Simulation summary

| Crystal | Symmetry | System | Functional | Result |
|---|---|---|---|---|
| RbCuC2 | P42/mmc | Ge substituting for C, 1 in 16 | SevenNet-l3i5 (machine-learned potential) | ΔE_sub 2.04 eV |
| As1 Cd3 I1 Mg1 Se2 | P1, triclinic | - | DFT (PBEsol) | mixing enthalpy with respect to I-4 Cd₄AsSe₂I and I-4 Mg₄AsSe₂I -2.876 meV/atom; direction-averaged hole mass m_h (harmonic mean) 0.495 m_0 |
| As2 In4 N1 P1 | Pmm2, orthorhombic | - | WC | calculated VBM–CBM gap 0.00 eV |
| Ni1 Ru1 Y2 | P4/mmm, tetragonal | - | DFT (PBEsol) | enthalpy of formation -0.34 eV/atom |
| Au6 In2 Pd1 (001) | C2/m, monoclinic | 8.0 Å thick | DFT (PBEsol) | calculated VBM–CBM gap 0.00 eV |
| C1 Hf2 N4 (11-20) | P-3m1, trigonal | 5.3 Å thick | DFT (r2SCAN) | CBM depth below vacuum 3.08 eV |
| Cu7 La1 O12 | Im-3, cubic | neutral antisite La on the Cu sublattice (4-fold site), supercell of 40 atoms | DFT (r2SCAN) | mean outward NN displacement Δr around the defect 0.386 Å; largest displacement of a host atom 0.389 Å |
| GdNi4As2 | P42/mnm | (100) surface, 7.2 Å film | hybrid DFT (HSE06) | net magnetic moment μ 1.42 μ_B/atom |
| HfNi2Ru4Zn | Amm2 | - | WC | DOS near E_F (about ±0.4 eV) 0.977 states/eV per atom |
| Mg4 Ni1 Rh1 (110) | P4/mmm, tetragonal | 6.6 Å thick | DFT (PBEsol) | surface energy 1.32 J m⁻² |
| strontium hexafluorotitanate (SrTiF₆) | Fm-3m, cubic | (001)-oriented surface, 12.8 Å thick | hybrid DFT (HSE06) | CBM depth below vacuum 3.66 eV |
| Cs2KMoF6 | Fm-3m | neutral Cs interstitial, 30-atom cell | DFT (r2SCAN) | calculated largest eigenvalue gap in the neighborhood of the Fermi level 1.541 eV; calculated E_LUMO − E_HOMO 0.407 eV |
| ordered Sn₀.₅Ge₀.₅ (10-10) | P6₃mc, hexagonal | d_slab = 3.7 Å, hydrogen termination | HSE12s | calculated VBM–CBM gap 1.86 eV |
| Au5Ag | P4/mmm | neutral C interstitial, 24-atom cell, Ag-rich | MACE-MPA-0 (machine-learned potential) | defect formation energy 4.20 eV |
| Co3 Rh2 Ru3 | Pmm2, orthorhombic | - | DFT (r2SCAN) | enthalpy of formation 0.09 eV/atom |
| C1 Ge7 Si8 | Pm, monoclinic | - | hybrid DFT (HSE06) | DOS near E_F (about ±0.4 eV) 0.037 states/eV per atom |